Computed values

## ruthenium monoaluminide (Pm-3m), step running along the [1-10] direction on the (110) facet, unreconstructed, one layer high, from the vicinal (3 3 -1) surface with terraces 8.9 Å wide, second lowest-energy edge termination in PBEsol at midway chemical potentials, whose least coordinated atom is Ru with 7 neighbours, with 0.5 fewer Al atoms per period than the crystal and its terraces would have
DFT (PBEsol) results
lowering of the step energy by relaxation (per period): 297 meV
number of missing neighbours per period (within 3.09 Å, beyond the terraces'): 4
step period: 4.21 Å
step height: 2.11 Å

## Ru (P63/mmc), step along [0001] on the (10-10) surface, unreconstructed, terrace ending in a close pair of planes, one layer high, from the vicinal (3-1-20) surface with terraces 6.7 Å wide, second lowest-energy edge termination in PBEsol, whose least coordinated atom is Ru with 5 neighbours
DFT (PBEsol) results
lowering of the step energy by relaxation (per period): 322 meV
number of missing neighbours per period (within 3.15 Å, beyond the terraces'): 5
step period: 4.24 Å
step height: 2.33 Å

## CoSi2, B step (close-packed, with a triangular microfacet) on the (111) surface, fluorite structure, unreconstructed, terrace ending in a whole Si-Co-Si layer, one layer high, from the vicinal (110) surface with terraces 4.3 Å wide, lowest-energy edge termination in PBEsol at midway chemical potentials, whose least coordinated atom is Co with 6 neighbours, stoichiometric
DFT (PBEsol) results
lowering of the step energy by relaxation (per period): -18 meV
number of missing neighbours per period (within 2.76 Å, beyond the terraces'): 1.33
step period: 3.76 Å
step height: 3.07 Å

## tungsten silicide, step running along the [1-10] direction on the (110) facet, C11b structure, unreconstructed, one layer high, from the vicinal (1 1 -1) surface with terraces 7.8 Å wide, second lowest-energy edge termination in PBEsol at midway chemical potentials, whose least coordinated atom is Si with 5 neighbours, stoichiometric
DFT (PBEsol) results
lowering of the step energy by relaxation (per period): 303 meV
number of missing neighbours per period (within 3.13 Å, beyond the terraces'): 4
step period: 4.53 Å
step height: 2.27 Å

## nickel disilicide, close-packed ledge of type A, with a fourfold microfacet, on (111)-oriented surfaces, fluorite structure, unreconstructed, terrace ending in a whole Si-Ni-Si layer, one layer high, from the vicinal (113) surface with terraces 5.5 Å wide, third lowest-energy edge termination in PBEsol at midway chemical potentials, whose least coordinated atom is Ni with 4 neighbours, with 1 fewer Si atom per period than the crystal and its terraces would have
DFT (PBEsol) results
lowering of the step energy by relaxation (per period): 183 meV
number of missing neighbours per period (within 2.80 Å, beyond the terraces'): 2.67
step period: 3.81 Å
step height: 3.11 Å

## nickel monoaluminide (Pm-3m), step (edge ∥ [011]) on the (100) surface (Al termination), unreconstructed, one layer high, from the vicinal (2 -1 1) surface with terraces 4.0 Å wide, third lowest-energy edge termination in PBEsol at midway chemical potentials, whose least coordinated atom is Al with 4 neighbours, with 1 more Al atom per period than the crystal and its terraces would have
DFT (PBEsol) results
lowering of the step energy by relaxation (per period): 98 meV
number of missing neighbours per period (within 2.98 Å, beyond the terraces'): 12
step period: 4.05 Å
step height: 2.86 Å

## aluminium (Fm-3m), open step edge parallel to [11-2] between (111) terraces, unreconstructed, one layer high, from the vicinal (132) surface with terraces 5.7 Å wide
DFT (PBEsol) results
lowering of the step energy by relaxation (per period): 67 meV
number of missing neighbours per period (within 3.41 Å, beyond the terraces'): 4
step period: 4.92 Å
step height: 2.32 Å

## elemental rhodium (Fm-3m), open step edge parallel to [11-2] between (111) terraces, unreconstructed, one layer high, from the vicinal (132) surface with terraces 5.3 Å wide
DFT (PBEsol) results
lowering of the step energy by relaxation (per period): 136 meV
number of missing neighbours per period (within 3.20 Å, beyond the terraces'): 4
step period: 4.62 Å
step height: 2.18 Å

## copper (Fm-3m), close-packed ledge of type A, with a fourfold microfacet, on (111)-oriented surfaces, unreconstructed, one layer high, from the vicinal (557) surface with terraces 12.4 Å wide
DFT (PBEsol) results
lowering of the step energy by relaxation (per period): 52 meV
number of missing neighbours per period (within 3.03 Å, beyond the terraces'): 2
step period: 2.52 Å
step height: 2.06 Å

## MoSi2, step along [1-10] on the (110) surface, C11b structure, unreconstructed, one layer high, from the vicinal (2 2 -1) surface with terraces 15.6 Å wide, second lowest-energy edge termination in PBEsol at midway chemical potentials, whose least coordinated atom is Si with 5 neighbours, stoichiometric
DFT (PBEsol) results
lowering of the step energy by relaxation (per period): 166 meV
number of missing neighbours per period (within 3.13 Å, beyond the terraces'): 4
step period: 4.51 Å
step height: 2.26 Å

## elemental tantalum (Im-3m), step running along the [1-11] direction on the (110) facet, unreconstructed, one layer high, from the vicinal (6 5 -1) surface with terraces 14.7 Å wide
DFT (PBEsol) results
lowering of the step energy by relaxation (per period): 135 meV
number of missing neighbours per period (within 3.41 Å, beyond the terraces'): 2
step period: 2.84 Å
step height: 2.32 Å

## molybdenum (Im-3m), ledge along [01-1] characteristic of vicinal planes tilted towards (111) from the (211) face, unreconstructed, one layer high, from the vicinal (322) surface with terraces 9.0 Å wide
DFT (PBEsol) results
lowering of the step energy by relaxation (per period): 105 meV
number of missing neighbours per period (within 3.25 Å, beyond the terraces'): 1.33
step period: 4.42 Å
step height: 1.28 Å

## elemental lead (Fm-3m), close-packed step with a triangular microfacet (type B) between (111) terraces, unreconstructed, one layer high, from the vicinal (332) surface with terraces 16.1 Å wide
DFT (PBEsol) results
lowering of the step energy by relaxation (per period): 69 meV
number of missing neighbours per period (within 4.18 Å, beyond the terraces'): 2
step period: 3.49 Å
step height: 2.85 Å

## titanium (P6_3/mmc), alternating A- and B-type close-packed steps on the (0001) surface, unreconstructed, one layer high, from the vicinal (01-16) surface with terraces 7.5 Å wide, mean of two alternating steps
DFT (PBEsol) results
lowering of the step energy by relaxation (per period): 40 meV
number of missing neighbours per period (within 3.41 Å, beyond the terraces'): 2
step period: 2.90 Å
step height: 2.30 Å

## wolfram (Im-3m), step running along the [1-11] direction on the (110) facet, unreconstructed, one layer high, from the vicinal (4 3 -1) surface with terraces 9.0 Å wide
DFT (PBEsol) results
lowering of the step energy by relaxation (per period): 206 meV
number of missing neighbours per period (within 3.28 Å, beyond the terraces'): 2
step period: 2.73 Å
step height: 2.23 Å

## scandium trialuminide, open step edge parallel to [11-2] between (111) terraces, L12 structure, unreconstructed, one layer high, from the vicinal (132) surface with terraces 5.8 Å wide, lowest-energy edge termination in PBEsol at midway chemical potentials, whose least coordinated atom is Sc with 6 neighbours, with 0.33 more Sc atoms per period than the crystal and its terraces would have
DFT (PBEsol) results
lowering of the step energy by relaxation (per period): 38 meV
number of missing neighbours per period (within 3.46 Å, beyond the terraces'): 8
step period: 9.98 Å
step height: 2.35 Å

## iridium (Fm-3m), step running along the [010] direction on the (100) facet, unreconstructed, one layer high, from the vicinal (501) surface with terraces 9.6 Å wide
DFT (PBEsol) results
lowering of the step energy by relaxation (per period): 159 meV
number of missing neighbours per period (within 3.25 Å, beyond the terraces'): 2
step period: 3.84 Å
step height: 1.92 Å

## titanium(III) nitride (Fm-3m), type-B close-packed step edge with a triangular microfacet on the N-terminated (111) face, unreconstructed, one layer high, from the vicinal (332) surface with terraces 13.8 Å wide, lowest-energy edge termination in PBEsol at midway chemical potentials, whose least coordinated atom is N with 3 neighbours, with 0.67 fewer N atoms per period than the crystal and its terraces would have
DFT (PBEsol) results
lowering of the step energy by relaxation (per period): -1520 meV
number of missing neighbours per period (within 2.53 Å, beyond the terraces'): 0.0
step period: 2.98 Å
step height: 2.43 Å